{"compound": "PdCu2Al", "space_group": "P4/mmm", "method": "DFT-r2SCAN", "elastic stiffness constant C13 [GPa]": 137.8, "elastic stiffness constant C33 [GPa]": 206.5, "elastic stiffness constant C44 [GPa]": 87.11, "Voigt-Reuss-Hill Poisson ratio ν_VRH": 0.345}
{"compound": "Cs2Al2P2S", "space_group": "C2/m", "system": "-2% biaxial strain in the (001) plane", "method": "DFT-PBEsol", "strain energy Es [meV per atom]": 5.681, "average in-plane stress (tensile positive) [GPa]": -1.737}
{"compound": "orthorhombic GeSi3", "space_group": "Pmma, #51", "system": "-1% uniaxial strain along [100]", "method": "DFT-PBEsol", "atomic volume [Å³ per atom]": 21}
{"compound": "tetragonal Nb4Ta", "space_group": "I4/m, #87", "method": "DFT-r2SCAN", "atomic volume [Å³ per atom]": 18}